| crystal | symmetry | functional | remark | result |
|---|---|---|---|---|
| Pt3Ga in contact with amorphous HfSiO4 | - | r2SCAN meta-GGA | a learned potential made the glass; this method failed a lab check: effective work function on HfO₂ | EWF 5.03 eV |
| 1L-ZrNCl/1L-GeS | - | HSE06 with r2SCAN's spin-orbit shift | - | computed bandgap of GeS 2.38 eV; computed bandgap of ZrNCl 2.88 eV |
| Os3Ti in contact with amorphous ZrO2 | - | r2SCAN with HSE06 band edges | a learned potential made the glass; doubtful | φ_Bp 3.66 eV |
| Ru (0001)–Al2O3 (11−20) (corundum type) interface | - | r2SCAN+rVV10 | this method failed a lab check: a work of adhesion's change between two substrates | interface separation energy 1.74 J/m^2; metal–substrate work of adhesion W_a (not exceeding 2σ_metal) 1.74 J/m^2; Young contact angle θ_Y 118 degrees |
| CuNbO3 (110) with an InSb (100) overlayer | - | r2SCAN+rVV10 | - | work of separation per unit area 0.732 J/m^2; shortest interfacial contact distance 2.18 Å; interface dipole -0.747 eV |
| KDyS2 (10-14) with a cubic CuI (110) overlayer | - | r2SCAN+rVV10 | - | work of separation per unit area 0.462 J/m^2; shortest interfacial contact distance 2.19 Å; interface dipole 1.51 eV |
| Ca2PbHfO6 | P2_1/c, monoclinic | GGA-PBEsol | - | enthalpy of formation -2.62 eV atom⁻¹ |
| Au (111)/ZnWO4 (010) | - | r2SCAN+rVV10 with HSE06 band edges | this method failed a lab check: a barrier's change between two metals on one substrate | φ_Bn 1.47 eV; φ_Bp 2.87 eV |
| Ru/CdSe (10-10) Schottky contact | - | r2SCAN with HSE06 band edges | this method failed a lab check: a barrier's change between two contacts on one III–V crystal; this method failed a lab check: a barrier's change between two nitrides or other such compounds on Si or Ge | φ_Bn -0.274 eV; φ_Bp 1.69 eV |
| Fm-3m Al(100) on Fd-3m ZnAl2O4(100), fit 3 | - | r2SCAN+rVV10 with HSE06 band edges | this method failed a lab check: a barrier's change between two metals on one substrate | φ_Bn 2.03 eV; φ_Bp 4.01 eV |
| BeO (11-20) with a RuAl (110) overlayer | - | r2SCAN+rVV10 | - | shortest interfacial contact distance 2.02 Å; interface dipole 0.733 eV |
| MgBr2 (0001)/HgCdTe2 (112) [zincblende (110)] heterostructure, fit 3 | - | r2SCAN+rVV10 with HSE06 band edges | - | valence band step from HgCdTe2 to MgBr2 -2.73 eV; conduction band step from HgCdTe2 to MgBr2 2.30 eV |
| Ta12Ni11B10 | P-6m2, hexagonal | revTPSS | - | enthalpy of formation -0.38 eV atom⁻¹ |
| SrPd2 (110)/CaTiO3 (001) | - | r2SCAN+rVV10 with HSE06 band edges | this method failed a lab check: a barrier's change between two metals on one substrate | φ_Bn 0.200 eV; φ_Bp 3.73 eV |
| SnO2 (100) with a NbPd3 (001) overlayer, fit 3 | - | r2SCAN+rVV10 | - | shortest interfacial contact distance 1.79 Å; interface dipole -1.15 eV |
| 4H SiC (10-10) with an AlGaN2 (010) [wurtzite (10-10)] overlayer | - | r2SCAN+rVV10 | - | work of separation per unit area 2.96 J/m^2; shortest interfacial contact distance 1.69 Å; interface dipole -0.701 eV |